Crystal, Space group, Method, Result
Tl9SmTe6, I4/m, r²SCAN+rVV10 shifted to the HSE06 gap, refractive index extrapolated to infinite wavelength 3.94; high-frequency dielectric constant 15.5; 589 nm refractive index 5.36; long-wavelength Δn 0.055; double refraction for 589 nm light 0.225; direct absorption edge (α = 1 μm⁻¹) 1.42 eV
C5H6ClN3O3, P21/c, r²SCAN+rVV10 shifted to the HSE06 gap, refractive index extrapolated to infinite wavelength 1.78; high-frequency dielectric constant 3.18; 589 nm refractive index 1.84; long-wavelength Δn 0.488; double refraction for 589 nm light 0.557; Abbe no. 19